First-principles data

formula, system, theory, remark, result
initial complex of Co(CH2CHCH2)(CO)3 with AlH(CH3)2 on the gas-phase ligand-exchange pathway to CoH(CO)3 + Al(CH2CHCH2)(CH3)2, singlet, ωB97M-V//ωB97X-D3(BJ), not checked against measurements, H − H(separated reactants) at 298 K -35.6 kJ/mol
O vacancy near the interface of amorphous HfO2 on single-layer WSe2, "5.2 Å into the amorphous HfO2 from interface 1, at a site bonded to 4 Hf", TASK, one site in one model; a metastable level in HSE06; a nearby site is lower; a lower state of another sort isn't counted; a lower structure may be missing; the same calculation in HSE06 missed its lab check, "Fermi level at the +2/+1 charge-state crossover, relative to the monolayer WSe2 VBM 1.32 eV"